Calculated properties

According to r²SCAN+rVV10, the (111) surface of orthorhombic Fe5Sn in Cmmm, orthorhombic has a surface energy of 1.96 J/m2. At the r2SCAN level, the (110) surface of AuCu3-type NpPd3 shows a surface energy of 1.57 J/m2. At the r2SCAN level, the (10-11) surface of trigonal CoCu3Al6 in P3m1, trigonal (no spin) shows a surface energy of 1.54 J/m2. At the r2SCAN level, the (112) surface of Na3HgF7 in P1 (remark: may be polar) shows a surface energy of 0.24 J/m2. At the r2SCAN level, the (011) surface of orthorhombic ScRhSi2 in Pnma, orthorhombic shows a surface energy of 1.84 J/m2. At the r2SCAN level, the (101) surface of tetragonal ZrMo7 in P4/mmm, tetragonal shows a surface energy of 3.00 J/m2. At the r2SCAN level, the (110) surface of beta-silver aluminate (remark: may be polar) shows a surface energy of 1.17 J/m2. According to r²SCAN+rVV10, the (20-1) surface of triclinic Sn4SeS3 in P-1, triclinic has a surface energy of 0.40 J/m2. According to r²SCAN+rVV10, the (10-10) surface of hexagonal Ca3SbN in P63/mmc, hexagonal (remark: may be polar) has a surface energy of 1.08 J/m2. According to PBEsol, the (001) surface of monoclinic Ag2SiS3 in P21/c, monoclinic has a surface energy of 0.20 J/m2. According to r2SCAN, the (311) surface of monoclinic Zr5O2N in C2/c, monoclinic has a surface energy of 1.71 J/m2. According to r2SCAN, the (010) surface of orthorhombic YMg2In3 in Cmmm, orthorhombic has a surface energy of 0.86 J/m2. At the r2SCAN level, the (13-2) surface of monoclinic Sr2La2O5 in C2/c, monoclinic shows a surface energy of 0.80 J/m2. At the r2SCAN level, the (20-1) surface of monoclinic CuScAs2O7 in C2, monoclinic (remark: may be polar) shows a surface energy of 0.56 J/m2. According to r2SCAN, the (101) surface of Ba2Sr2CaTi5O15 in Pm (remark: may be polar) has a surface energy of 1.30 J/m2. According to r2SCAN, the (001) surface of monoclinic Cu2ZnGeSeS3 in Cm, monoclinic (remark: may be polar) has a surface energy of 1.07 J/m2. At the r2SCAN level, the (001) surface of orthorhombic Mg2Pt2Ga in Immm, orthorhombic shows a surface energy of 0.95 J/m2. At the r²SCAN+U level, the (110) surface of tetragonal Rb2NiO2 in I4/mmm, tetragonal shows a surface energy of 0.21 J/m2. At the r2SCAN level, the (010) surface of FeGe in C2/m shows a surface energy of 1.29 J/m2. According to r²SCAN+rVV10, the (010) surface of wurtzite-stannite Ag2HgSnS4 has a surface energy of 0.31 J/m2. According to r2SCAN, the (11-1) surface of CaCu3Mn2Ru2O12 in C2/m has a surface energy of 1.36 J/m2. According to r2SCAN, the (110) surface of orthorhombic GeO2 (germania) in Fdd2, orthorhombic has a surface energy of 0.98 J/m2. At the r2SCAN level, the (10-10) surface of ZnTi4N3 in P63/mmc shows a surface energy of 1.78 J/m2. According to r2SCAN, the (311) surface of Na6MgCl8 in Fm-3m has a surface energy of 0.37 J/m2. According to r2SCAN, the (103) surface of tetragonal MgGeAs2 (magnesium germanium arsenide) in I-42d, tetragonal has a surface energy of 0.75 J/m2. At the r²SCAN+rVV10 level, the (111) surface of monoclinic La2Al2Ge3 in C2/m, monoclinic shows a surface energy of 1.01 J/m2. According to r²SCAN+rVV10, the (01-11) surface of trigonal Ac3SnSe2 in P-3m1, trigonal has a surface energy of 0.89 J/m2. At the PBEsol level, the (310) surface of inverse perovskite Ti3AlN shows a surface energy of 2.36 J/m2. At the r²SCAN+rVV10 level, the (100) surface of tetragonal Cd4BeTe5 in I-4, tetragonal shows a surface energy of 0.49 J/m2. According to r²SCAN+rVV10, the (11-2) surface of SnSiO3 in P2/c has a surface energy of 0.78 J/m2. According to r2SCAN, the (001) surface of BaHfN2 in P4/nmm has a surface energy of 0.57 J/m2. At the r2SCAN level, the (10-10) surface of hexagonal Pt3AuB in P-62m, hexagonal shows a surface energy of 1.45 J/m2.